Computed values

Formula  Case  Method  Remark  Result
free-standing (011) slab of antipolar orthorhombic (Pbca) ZrO2 with 8 cation layers  indexed on a 10.1 × 5.3 × 5.1 Å cell, bare  r2SCAN+rVV10  not checked against measurements  effective coordination number in cation layer 1 (counted from the surface, mean of both faces) 4.7; effective coordination number in cation layer 2 (counted from the surface, mean of both faces) 6.3; effective coordination number in cation layer 3 (counted from the surface, mean of both faces) 6.8; effective coordination number in cation layer 4 (counted from the surface, mean of both faces) 6.8
substrate-free film of 8 cation planes cleaved parallel to (111) from a rhombohedral HfO2 crystal (R3)  indexed on a 5.1 × 5.1 × 5.1 Å cell, bare, faces named by its polarization as cut  r2SCAN+rVV10  not checked against measurements; the film left that phase as it relaxed, and what it became depends on the search  effective coordination number in cation layer 1 (counted from the polarization's positive face) 5.8; effective coordination number in cation layer 2 (counted from the polarization's positive face) 6.7; effective coordination number in cation layer 3 (counted from the polarization's positive face) 6.6; effective coordination number in cation layer 4 (counted from the polarization's positive face) 6.6; effective coordination number in cation layer 5 (counted from the polarization's positive face) 6.6; effective coordination number in cation layer 6 (counted from the polarization's positive face) 6.6